First-principles data

- neutral Ti atom interacting with a neutral Nb atom in vacuum, lowest state identified, spin-unrestricted SCF: scalar-relativistic r2SCAN expectation value of S² at a separation of 2 Å 3.94